[vdW-DF2] (2,4-dimethylpentadienyl)(ethylcyclopentadienyl)ruthenium adsorbed on bare β-Mo2N(001), coverage 0.69 per nm², intact (remark: partly dissociated, with a bond stretched by over 18%; the surface is metastable, as it has a lower form): closest bonding distance of adsorbate Ru to surface Mo = 2.37 Å
[r2SCAN+rVV10] Ru(acac)3 precursor on bare Mo(110), coverage 0.65 per nm², intact (remark: partly dissociated, with a bond stretched by over 18%; at best metastable, as a reacted form is lower in r2SCAN+rVV10): closest bonding distance of adsorbate Ru to surface Mo = 2.64 Å, closest bonding distance of adsorbate O to surface Mo = 2.08 Å, closest bonding distance of adsorbate C to surface Mo = 2.12 Å, maximum adsorption-induced Ru–O bond length change = 1.008 Å, maximum adsorption-induced C–O bond length change = 0.138 Å, largest adsorption-induced change in C-C bond length = 0.080 Å